DFT results

With DFT (LDA), we obtain for Ti2SiC (P4/mmm, no. 123) (uniaxial strain ∥ [100]: -0.5%) a N(E) within ~0.2 eV of E_F of 0.206 states/eV per atom, an average v_F of 3.357 10⁵ m/s, a total energy per atom referenced to zero strain of 0.232 meV per atom and a tension-positive uniaxial stress of -1.148 GPa.

Calculations on ordered Ta0.25Nb0.75CoGe (P-43m, no. 215) with SevenNet-0 (machine-learned potential) yield a VRH shear modulus G of 29.33 GPa, an E_VRH of 82.69 GPa, a highest zone-center phonon frequency of the computed cell of 223.5 1/cm, a mixing energy relative to NbCoGe and TaCoGe in the F-43m structure of -1.769 meV per atom, a VRH Poisson's ratio of 0.410 and a v_L (polycrystal) of 4.736 km s⁻¹.